DFT results

DD-r2SCAN gives a vacancy of O in HfO2 in Pca21 (on the O site with 4 Hf neighbours at a mean 2.18 Å, net spin 0 μB at charge 0 and 1 μB at charge -1) a mass-weighted displacement ΔQ between the charge states (0/-1) of 2.68 amu^½ Å and a largest displacement of an atom between the charge states (0/-1) of 0.14 Å.

HISS predicts that Ag on Si's site next to interstitial H in diamond cubic Si in Fd-3m (net spin 2 μB at charge 0 and 1 μB at charge -1) (remark: the spin is unsure) has a mass-weighted displacement ΔQ between the charge states (0/-1) of 2.78 amu^½ Å and a largest displacement of an atom between the charge states (0/-1) of 0.36 Å.

r²SCAN gives N_i in α-quartz O2Si (spin magnetic moments of 0 and 1 μB in charge states -1 and -2, respectively, metastable in charge state -1) (remark: one charge is never the lowest (negative U)) a mass-weighted displacement ΔQ between the charge states (-1/-2) of 5.89 amu^½ Å and a largest displacement of an atom between the charge states (-1/-2) of 0.70 Å.